Computed values

According to r2SCAN+rVV10 on r2SCAN geometries, (111) cleavage with Hf replacing Cu atoms at the fracture plane in Cu (space group #225) (Hf coverage 4.52 atoms nm⁻² or 1 per 4 primitive 1×1 cells, no net cell charge, cleavage through a 2.06 Å interlayer gap) (remark: not checked against measurements) has a change in the rigid work of separation per Hf atom (from the pure crystal's) of -0.27 eV, a peak traction (in rigid separation, estimated at r2SCAN's peak opening) of 22.6 GPa and a relative change in the peak traction (from the pure crystal's, estimated at r2SCAN's peak opening) of -6.1 %.